First-principles data

At the r2SCAN ΔSCF on r2SCAN+rVV10 geometries level, a surface Co atom (bonded to 9 Co, and to N of the adsorbate; 0.3 Å above the adsorbate-free surface's top heavy atom) beside intact adsorbed NEt3 on bare Co(0001) surface (coverage 1.19 per nm²) (remark: its lab check passed, but had no case like this; its calibration, in a metal, may not carry over; about the mean of a spin-split line) shows a Co 2p3/2 core-level binding energy relative to E_F (calibrated against one experimental peak) of 778.26 eV.